DFT results

Q: What does r²SCAN give for trigonal BeAlB in P-3m1?
A: The shear modulus is 140 GPa and the Young's modulus is 316 GPa.

Q: What does r²SCAN give for rhombohedral La<sub>2</sub>Ir<sub>5</sub>B<sub>2</sub> in R-3m?
A: The shear modulus is 95 GPa and the Young's modulus is 248 GPa.

Task: estimate the r²SCAN result for cubic YRu<sub>2</sub> in Fd-3m.
Answer: shear modulus 29.4 GPa and Young's modulus 84 GPa

Q: What does r2SCAN+rVV10 give for α-lithium metaborate (without spin polarization)?
A: The shear modulus is 38.3 GPa and the Young's modulus is 95.5 GPa.

Q: What does r2SCAN+rVV10 give for orthorhombic SbO<sub>2</sub>F in Pnnm?
A: The shear modulus is 38.5 GPa and the Young's modulus is 95.5 GPa.

Task: estimate the r²SCAN result for cubic ZrNi<sub>2</sub> in Fd-3m.
Answer: shear modulus 81.4 GPa and Young's modulus 212 GPa

Q: What does r²SCAN give for tetragonal Rb<sub>2</sub>PbCl<sub>2</sub>F<sub>4</sub> in I4/mmm?
A: The shear modulus is 3 GPa and the Young's modulus is 10 GPa.

Q: What does r²SCAN give for NiOsAl2 in I4/mmm?
A: The shear modulus is 107 GPa and the Young's modulus is 275 GPa.

Task: estimate the PBE result for ScTaC2 in R-3m.
Answer: shear modulus 175.3 GPa and Young's modulus 420 GPa

Task: estimate the r2SCAN+rVV10 result for CsAlGe3O8 in P-1.
Answer: shear modulus 52 GPa and Young's modulus 134 GPa

Q: What does r2SCAN+rVV10 give for tetragonal lithium cyanamide in I4/mmm?
A: The shear modulus is 13.9 GPa and the Young's modulus is 38.4 GPa.

Task: estimate the r²SCAN result for hexagonal divanadium phosphide in P-62m.
Answer: shear modulus 108 GPa and Young's modulus 279 GPa

Task: estimate the r²SCAN result for orthorhombic strontium zinc oxide in Pnma.
Answer: shear modulus 55 GPa and Young's modulus 139 GPa

Task: estimate the r²SCAN result for cubic Li<sub>2</sub>CaAmH<sub>6</sub> in Fm-3m.
Answer: shear modulus 54.8 GPa and Young's modulus 122 GPa

Q: What does r²SCAN give for palmierite-type strontium orthovanadate?
A: The shear modulus is 39 GPa and the Young's modulus is 102 GPa.

Task: estimate the r²SCAN result for tetragonal ZrVAs in I4/mmm.
Answer: shear modulus 73 GPa and Young's modulus 192 GPa